Computed values

Compound  Case  Theory  Remark  Areal density of Ba(film)–Ru(electrode) contacts [per nm²]  Shortest distance from a film barium atom to an electrode ruthenium atom [angstrom]  Mean contact distance between the film's barium and the electrode's ruthenium atoms [angstrom]  Areal density of Ba(film)–Sr(electrode) contacts [per nm²]  Shortest distance from a film barium atom to an electrode strontium atom [angstrom]  Mean contact distance between the film's barium and the electrode's strontium atoms [angstrom]
(001)-oriented SrRuO3/P4mm-BaTiO3/SrRuO3 heterostructure with RuO2-terminated electrodes under short-circuit boundary conditions  17 cation planes thick, ending in BaO, cubic perovskite SrRuO3 strained to fit the film, abrupt single-domain model, at the interface that the polarization points toward  r2SCAN+rVV10  not checked against measurements  25.4  3.42  3.42  6.4  3.93  3.93